Task: estimate the PBEsol result for ordered Ge₀.₅Si₀.₅O₂ (Cmmm) (+0.75% uniaxial strain along [100]).
Answer: total (electronic + ionic) dielectric constant 12.4